| crystal | case | functional | remark | result |
|---|---|---|---|---|
| V_N near the interfaces of Si$_{3}$N$_{4}$ on polar-terminated Al$_{0.25}$Ga$_{0.75}$N | 1.5 Å into the amorphous Si3N4 from interface 1, the metal face, (0001), of Al0.25Ga0.75N against Si3N4, total charge +2, reaction: H in the N vacancy → the vacancy + H on a nearby anion | r²SCAN + transition-state theory with a kT/h prefactor | one path at one site in one model; not checked against measurements | log10 of the zero-point-corrected forward rate per second (at 125 °C) -3.5; log10 of the zero-point-corrected forward rate per second (at 400 °C) 3.4; log10 of the zero-point-corrected reverse rate per second (at 125 °C) -13.0; log10 of the zero-point-corrected reverse rate per second (at 400 °C) -2.2 |
| near-interface O vacancy in the nitrided SiO$_{2}$/4H-SiC system on the polar (0001) and (000-1) faces | 0.4 Å into the amorphous SiO2 from interface 1, the Si face, (0001), of 4H-SiC against nitrided SiO2, total charge 0, reaction: Si-Si + H2O → Si-OH + H-Si | HISS + transition-state theory with a kT/h prefactor | one path at one site in one model; may include a change elsewhere in the stack; not checked against measurements | log10 of the zero-point-corrected forward rate per second (at 125 °C) 0.7; log10 of the zero-point-corrected forward rate per second (at 400 °C) 5.9; log10 of the zero-point-corrected reverse rate per second (at 125 °C) -13.1; log10 of the zero-point-corrected reverse rate per second (at 400 °C) -2.2 |
| Si dangling bond bonded to two Si atoms and one O atom near the SiO$_{2}$/strained Si$_{0.75}$Ge$_{0.25}$(001) interface, Si$_{0.75}$Ge$_{0.25}$ at the in-plane lattice constant of Si | 0.7 Å into the Si0.75Ge0.25 from interface 2, total charge +1, reaction: Si-H + H in a bond of the channel → bare Si + H2 | HISS + transition-state theory with a kT/h prefactor | one path at one site in one model; the H2 is bound to the site; the same calculation in HSE06 missed its lab check | log10 of the zero-point-corrected forward rate per second (at 125 °C) -2.5; log10 of the zero-point-corrected forward rate per second (at 400 °C) 4.0; log10 of the zero-point-corrected reverse rate per second (at 125 °C) 3.1; log10 of the zero-point-corrected reverse rate per second (at 400 °C) 7.3 |
| ordinary Si–O bond in the vicinity of the interface of amorphous La$_{2}$O$_{3}$ on amorphous SiO$_{2}$ | 2.7 Å into the amorphous SiO2 from interface 1, total charge 0, reaction: Si-O + H2 → Si-H + H-O | RPBE + transition-state theory with a kT/h prefactor | one path at one site in one model; may include a change elsewhere in the stack; not checked against measurements | log10 of the zero-point-corrected forward rate per second (at 125 °C) -9.2; log10 of the zero-point-corrected forward rate per second (at 400 °C) 0.1; log10 of the zero-point-corrected reverse rate per second (at 125 °C) -7.0; log10 of the zero-point-corrected reverse rate per second (at 400 °C) 1.4 |
| missing O atom near the interface of amorphous HfO$_{2}$ with amorphous In$_{2}$O$_{3}$ | 0.6 Å into the amorphous In2O3 from interface 1, total charge +1, reaction: H in the O vacancy → the vacancy + H on a nearby anion | r²SCAN + transition-state theory with a kT/h prefactor | one path at one site in one model; not checked against measurements | log10 of the zero-point-corrected forward rate per second (at 125 °C) -0.5; log10 of the zero-point-corrected forward rate per second (at 400 °C) 5.2 |
| defect-free In-O bonding site near the interface of an a-SiO$_{2}$ film on a-InGaZnO$_{4}$ (model 2) | 0.4 Å into the amorphous SiO2 from interface 1, total charge 0, reaction: In-O + H2O → In-OH + H-O | r²SCAN + transition-state theory with a kT/h prefactor | one path at one site in one model; the bonds that change differ from those named; an end point may not be fully relaxed; the start differs between HSE06 and r2SCAN; not checked against measurements | log10 of the zero-point-corrected forward rate per second (at 125 °C) -5.3; log10 of the zero-point-corrected forward rate per second (at 400 °C) 2.4 |
| V_O near the SiO$_{2}$/Si(001) interface | 0.0 Å into the Si from interface 1, total charge 0, reaction: Si-Si + H2 → Si-H + H-Si | r²SCAN+rVV10 + transition-state theory with a kT/h prefactor | one path at one site in one model; the reactants have a lower arrangement; not checked against measurements | log10 of the zero-point-corrected forward rate per second (at 125 °C) -3.9; log10 of the zero-point-corrected forward rate per second (at 400 °C) 3.2 |
| V_N near the interfaces of Si$_{3}$N$_{4}$ on polar-terminated GaN | 3.3 Å into the GaN from interface 2, the N face, (000-1), of GaN against Si3N4, total charge +2, reaction: H in the N vacancy → the vacancy + H on a nearby anion | HISS + transition-state theory with a kT/h prefactor | one path at one site in one model; a higher saddle may be missing; not checked against measurements | log10 of the zero-point-corrected forward rate per second (at 125 °C) -11.7; log10 of the zero-point-corrected forward rate per second (at 400 °C) -1.4; log10 of the zero-point-corrected reverse rate per second (at 125 °C) -15.9; log10 of the zero-point-corrected reverse rate per second (at 400 °C) -3.9 |
| an O vacancy near the interface of amorphous Al2O3 on bixbyite In2O3(001) | 0.1 Å into the bixbyite In2O3 from interface 2, total charge 0, reaction: the O vacancy + H2 → 2 H on its cations | HSE06 + transition-state theory with a kT/h prefactor | one path at one site in one model; may include a change elsewhere in the stack; more than one step, with one saddle converged; not checked against measurements | log10 of the zero-point-corrected forward rate per second (at 125 °C) 0.2; log10 of the zero-point-corrected forward rate per second (at 400 °C) 5.6; log10 of the zero-point-corrected reverse rate per second (at 125 °C) -7.6; log10 of the zero-point-corrected reverse rate per second (at 400 °C) 1.0 |
| a regular O atom near the interface of amorphous SiO2 on β-Ga2O3(-201) | 0.4 Å into the amorphous SiO2 from interface 2, total charge +1, reaction: O-H → H on another O, sought towards the channel's middle | HISS + transition-state theory with a kT/h prefactor | one path at one site in one model; not checked against measurements | log10 of the zero-point-corrected forward rate per second (at 125 °C) 5.3; log10 of the zero-point-corrected forward rate per second (at 400 °C) 8.6; log10 of the zero-point-corrected reverse rate per second (at 125 °C) 10.9; log10 of the zero-point-corrected reverse rate per second (at 400 °C) 11.9 |
| a Si dangling bond (backed by three Si) near the interface of HfO2 on Si(001) | 0.6 Å into the Si from interface 1, the upper (001) face of Si against HfO2, total charge 0, reaction: Si-H → H in one of that atom's back bonds | HSE06 + transition-state theory with a kT/h prefactor | one path at one site in one model; this method missed its lab check | log10 of the zero-point-corrected forward rate per second (at 125 °C) -5.4; log10 of the zero-point-corrected forward rate per second (at 400 °C) 2.3 |
| dangling bond on a silicon atom with two Si and one O nearest neighbors, in the vicinity of the interface of the Si(001)/SiO$_{2}$/HfO$_{2}$ stack | 0.5 Å into the Si from interface 4, the lower (001) face of Si against SiO2, total charge 0, reaction: Si-H + HCl → Si-Cl + H2 | HISS + transition-state theory with a kT/h prefactor | one path at one site in one model; not checked against measurements | log10 of the zero-point-corrected forward rate per second (at 125 °C) -1.9; log10 of the zero-point-corrected forward rate per second (at 400 °C) 4.4; log10 of the zero-point-corrected reverse rate per second (at 125 °C) -5.7; log10 of the zero-point-corrected reverse rate per second (at 400 °C) 2.1 |